Calculated properties

amorphous Al2O3 with 7.2 OH per nm², reaction O-[C10H23Si]* + MoO2Cl2 → O-MoOCl2(O[C10H23Si])* at a full inhibitor layer of (dimethylamino)dimethyl(octyl)silane (bound by SiMe2(nOct)(NMe2) + H* → SiC10H23* + C2H7N; 2.7 per nm²), 1.11 nm² cell | r2SCAN+rVV10 (remark: an unconfirmed saddle; one patch of a glass that a learned potential made; the slab has a lower form) | Bader partial charge on the reacting Si atom in the transition-state structure: 2.98 e | Bader partial charge on the reacting Mo atom in the transition-state structure: 2.56 e
clean (10$\bar{1}$0) surface of ruthenium, MoCl5 adsorbed on a full inhibitor layer of aniline (bound by aniline → C6H6N* + ½ H2; 3.3 per nm²), less one molecule per cell,, in-plane cell area 0.92 nm² | r2SCAN+rVV10 (remark: r2SCAN+rVV10's magnetism here may be an artefact) | minimum interatomic distance between Cl of the adsorbed molecule and H of the inhibitor layer: 2.44 Å | closest approach of the molecule's Cl to any surface Ru atom: 2.44 Å | precursor Mo height relative to the top of the undisturbed layer (highest heavy atom): 1.9 Å | net QTAIM (Bader) charge of the adsorbed species: -0.93 e
clean (111) surface of platinum, reaction Ru(EtCp)(NC4H4) → Ru(NC4H4)* + EtCp* (Ru(EtCp)(NC4H4) = (ethylcyclopentadienyl)(pyrrolyl)ruthenium), in-plane cell area 1.07 nm² | RPBE//r2SCAN+rVV10 (remark: r2SCAN+rVV10 missed its lab check on barriers; a lower, reacted state exists; crowded by its periodic images; its electronic state is in doubt) | energy barrier with respect to the adsorbed state: 1.59 eV
clean (110) surface of tungsten, H2 adsorbed on a full inhibitor layer of octylphosphonic acid (bound by OctPO3H2 → PC8H18O3* + ½ H2; 5.4 per nm²), in-plane cell area 1.48 nm², pressure of the gas 10 Pa | transition-state theory on optB88-vdW//r2SCAN+rVV10 (remark: r2SCAN+rVV10 missed its lab check on layers' densities and losses) | log10(θ) at adsorption-desorption equilibrium for the intact molecule, 250 °C, reactions ignored: -11.1
amorphous SiO$_{2}$ with 4.1 OH/nm², reaction [C4H9O3P]H* + Hf(MeCp)2Me(OMe) → [C4H9O3P]Hf(MeCp)2(OMe)* + CH4 (Hf(MeCp)2Me(OMe) = methoxo(methyl)bis(methylcyclopentadienyl)hafnium) at a full inhibitor layer of butylphosphonic acid (bound by BuPO3H2 + OH* → PC4H10O3* + H2O; 3.4 per nm²), in-plane cell area 1.45 nm², pressure of the gas 10 Pa | transition-state theory on r2SCAN+rVV10 (remark: not checked against measurements; a spectator ligand has slipped on or left its metal; from a constrained structure, not a true saddle; one patch of a glass that a learned potential made; the separated products may be too high; the slab has a lower form; the top may be a constrained point on the way into the layer; with estimated vibrations) | log₁₀ of the net reaction rate per surface site (s⁻¹) at 150 °C, side reactions ignored: -10.4 | log₁₀ of the net reaction rate per surface site (s⁻¹) at 250 °C, side reactions ignored: -8.9 | log₁₀ of the net reaction rate per surface site (s⁻¹) at 350 °C, side reactions ignored: -8.0
amorphous HfO$_{2}$ with 6.7 OH/nm², reaction O-H* + Hf(OiPr)4 → O-Hf(OiPr)3* + iPrOH (Hf(OiPr)4 = tetraisopropoxohafnium), in-plane cell area 2.39 nm² | optB88-vdW//r2SCAN+rVV10 (remark: r2SCAN+rVV10 missed its lab check on barriers; one patch of a glass that a learned potential made) | energy barrier with respect to the adsorbed state: 0.77 eV | ΔE$_{TS}$ (vs. separated reactants): -2.59 eV
Mo(110) + (2×1)-O(3-fold hollow) at θ = 1/2, reaction Ru(EtCp)2 → C14H17Ru* + H* (by C-H scission, on the surface's metal atoms; Ru(EtCp)2 = bis(ethylcyclopentadienyl)ruthenium), in-plane cell area 1.12 nm² | r2SCAN+rVV10 (remark: this method missed its lab check on barriers) | energy barrier with respect to the adsorbed state: 0.71 eV | ΔE$_{TS}$ (vs. separated reactants): -0.43 eV
amorphous Si$_{3}$N$_{4}$ film surface with NH$_{2}$ and NH site densities of 4.3 and 4.3 nm⁻², respectively, reaction [C8H17O3P]H* + HfCp(NMe2)3 → [C8H17O3P]Hf(C5H5)(NMe2)2* + HNMe2 (HfCp(NMe2)3 = (cyclopentadienyl)tris(dimethylamido)hafnium) at a full inhibitor layer of octylphosphonic acid (bound by OctPO3H2 + NH2* → PC8H18O3* + NH3; 4.3 per nm²), less one molecule per cell,, in-plane cell area 1.16 nm², pressure of the gas 10 Pa | transition-state theory on ωB97M-V//r2SCAN+rVV10 (remark: not checked against measurements; its edge-sharing tetrahedra may be unusually reactive; one patch of a glass that a learned potential made; the reference layer relaxed to a lower form; the slab has a lower form; with estimated vibrations) | activation energy for reaction out of the adsorbed state from the Arrhenius equation at 250 °C: 1.31 eV | log k (base 10, k in s⁻¹) for the surface reaction from the adsorbed state at 250 °C: -3.6 | base-10 logarithm of the reverse rate coefficient in s⁻¹ at 250 °C: -3.4 | Arrhenius activation energy for product desorption into the gas phase at 250 °C: 0.89 eV | log10 of the rate coefficient for desorption of the gaseous product in s⁻¹ at 250 °C: 9.8 | log10 of the reactive sticking coefficient at 250 °C: -15.6
OH/H-terminated Si(100)-(2×1) (one of each per dimer, all OH on the same side of the dimer row), reaction Ru(tmm)(CO)3 → Ru(tmm)(CO)2* + CO (Ru(tmm)(CO)3 = tricarbonyl(trimethylenemethane)ruthenium) at a full inhibitor layer of (dimethylamino)trimethylsilane (bound by SiMe3(NMe2) + H* → SiC3H9* + C2H7N; 3.4 per nm²), less one molecule per cell,, in-plane cell area 1.18 nm², pressure of the gas 10 Pa | transition-state theory on rev-vdW-DF2//r2SCAN+rVV10 (remark: not checked against measurements; from a constrained structure, not a true saddle; with estimated vibrations) | log₁₀ of the net reaction rate per surface site (s⁻¹) at 150 °C, side reactions ignored: -17.4 | log₁₀ of the net reaction rate per surface site (s⁻¹) at 250 °C, side reactions ignored: -14.2 | log₁₀ of the net reaction rate per surface site (s⁻¹) at 350 °C, side reactions ignored: -11.9
Ru(chd)(CO)$_{2}$*-decorated amorphous Ta$_{2}$O$_{5}$ (4.7 OH per nm²), made by Ru(chd)(CO)$_{3}$ → Ru(chd)(CO)$_{2}$* + CO, reaction Ru(chd)(CO)2* + H2 → Ru(chd)(CO)2(H2) (which leaves the surface), in-plane cell area 1.27 nm², pressure of the gas 10 Pa | transition-state theory on r2SCAN+rVV10 (remark: not checked against measurements; one patch of a glass that a learned potential made; the precursor's own reaction is doubtful; the saddle may be that of another motion; the slab has a lower form) | log₁₀ of the net reaction rate per surface site (s⁻¹) at 150 °C, side reactions ignored: -2.2 | log₁₀ of the net reaction rate per surface site (s⁻¹) at 250 °C, side reactions ignored: -0.9 | log₁₀ of the net reaction rate per surface site (s⁻¹) at 350 °C, side reactions ignored: 0.0 | log₁₀ of the net reaction rate per surface site (s⁻¹) at 450 °C, side reactions ignored: 0.7
clean (0001) surface of cobalt, reaction CoCp2 → Co(C5H5)* + C5H5* (CoCp2 = bis(cyclopentadienyl)cobalt) at a full inhibitor layer of acetic acid (bound by AcOH → C2H3O2* + ½ H2; 6.8 per nm²), less one molecule per cell,, in-plane cell area 1.47 nm² | r2SCAN+rVV10 (remark: not checked against measurements; a structure isn't fully relaxed; from a constrained structure, not a true saddle; the inhibitors move aside, over an unknown barrier) | ΔE$_{TS}$ (vs. separated reactants): 3.47 eV | TS energy on the inhibited surface relative to that on the uninhibited surface, each at its best site: 4.65 eV
clean (111) surface of copper, reaction SiH2(NEt2)2 → C8H21N2Si* + H* (by C-H scission; SiH2(NEt2)2 = bis(diethylamino)silane) at a full inhibitor layer of aniline (bound by aniline → C6H6N* + ½ H2; 5.4 per nm²), in-plane cell area 1.48 nm² | rev-vdW-DF2//r2SCAN+rVV10 (remark: not checked against measurements; a surface atom is drawn up, over an unknown barrier; from a constrained structure, not a true saddle) | ΔE$_{TS}$ (vs. separated reactants): 2.21 eV | energy barrier with respect to the adsorbed state: 2.71 eV | TS energy on the inhibited surface relative to that on the uninhibited surface, each at its best site: 2.42 eV
disordered RuO$_{2}$/Ru(0001) with 3.8 OH nm⁻², a stand-in for ruthenium's native oxide, reaction O-H* + MoO2Br2 → O-MoOBr2(OH)*, in-plane cell area 1.57 nm² | optB88-vdW//r2SCAN+rVV10 (remark: r2SCAN+rVV10 missed its lab check on barriers; a structure isn't fully relaxed; includes a change of the surface's moments; its electronic state is in doubt; one patch of a glass that a learned potential made; other bonds change too; the adsorbed molecule has a nearly broken bond) | energy barrier with respect to the adsorbed state: 1.07 eV
amorphous TiO$_{2}$ surface of 4.1 OH/nm² carrying the O-MoO$_{2}$Br* product of the MoO$_{2}$Br$_{2}$ step O-H* + MoO$_{2}$Br$_{2}$ → O-MoO$_{2}$Br* + HBr, H2 adsorbed, in-plane cell area 1.46 nm² | HSE06-D3(BJ)//r2SCAN+rVV10 (remark: not checked against measurements; one patch of a glass that a learned potential made; the precursor's own reaction is doubtful) | molecular adsorption energy (negative if bound): -0.12 eV
clean TiN(100), bis(ethylcyclopentadienyl)ruthenium adsorbed on a full inhibitor layer of CF3C2H4SH (bound by CF3C2H4SH → C3H4SF3* + ½ H2; 5.6 per nm²), less one molecule per cell,, in-plane cell area 1.78 nm² | transition-state theory on rev-vdW-DF2//r2SCAN+rVV10 (remark: not checked against measurements; with estimated vibrations) | log10 of the molecular desorption rate constant in s⁻¹ at 150 °C: 12.3
clean C54-TiSi$_{2}$(001) surface, reaction Hf(MeCp)2Me2 → Hf(MeCp)2Me* + Me* (Hf(MeCp)2Me2 = dimethylbis(methylcyclopentadienyl)hafnium), in-plane cell area 1.57 nm² | rev-vdW-DF2//r2SCAN+rVV10 (remark: not checked against measurements; its electronic state is in doubt; other bonds change too; the slab has a lower form) | reaction energy from the separated reactants to the adsorbed products: -1.90 eV
Cu2O(100) with 5.6 bridging OH per nm² (a model of copper's native oxide), carrying the product of O-H* + Ru(dmpd)2 → O-Ru(dmpd)* + Hdmpd, reaction Ru(dmpd)* + H2 → RuH* + Hdmpd, in-plane cell area 1.43 nm² | r2SCAN+rVV10 (remark: not checked against measurements; the precursor's own reaction is doubtful; the reference surface relaxed to a lower form) | reaction energy from the separated reactants to the adsorbed products: -0.31 eV | reaction energy including product desorption, relative to the separated reactants: 2.29 eV | overall reaction energy, separated reactants to separated products (annealed surface): 1.71 eV | desorption energy E$_{des}$ of the gas-phase product: 2.60 eV
amorphous MoO3 with 4.1 OH per nm² (a model of molybdenum's native oxide), carrying the product of O-H* + Mo(NMe2)4 → O-Mo(NMe2)3* + HNMe2, reaction Mo(NMe2)3* + H2 → MoH(NMe2)2* + HNMe2, in-plane cell area 1.46 nm² | HSE06-D3(BJ)//r2SCAN+rVV10 (remark: not checked against measurements; one patch of a glass that a learned potential made; the precursor's own reaction is doubtful) | reaction energy from the separated reactants to the adsorbed products: -0.31 eV
bare Co(0001) surface relative to amorphous SiO$_{2}$ with 4.1 OH nm⁻², initial uptake of bis(acetylacetonato)dicarbonylruthenium with no inhibitor, under 10 Pa of precursor | transition-state theory on r2SCAN+rVV10 (no better than guessing on published processes) (remark: this method missed its lab check on sticking probabilities; first steps on ideal surfaces, not a film's selectivity; one patch of a glass that a learned potential made; the slab has a lower form; this approach missed its lab check on selectivity; uptake on Co(0001) may be too high; uptake on SiO2 is rough) | log10(R_Co(0001)/R_SiO$_{2}$) for uptake at 250 °C: 11.9 | log10(R_Co(0001)/R_SiO$_{2}$) for uptake at 350 °C: 10.4